First-principles data

With HSE06 on r2SCAN+rVV10 geometries, we obtain for TiO2 in the rutile structure with Sn occupying 1 of the Ti sites in 8 formula units (relaxed to zero stress) (remark: not checked against measurements) a formation energy from 0.875 rutile TiO2 and 0.125 rutile SnO2 of 38.3 meV per formula unit.